DFT results

GaAl2B3Sb6 (P3m1) by PBEsol -> formation energy 0.3 eV/atom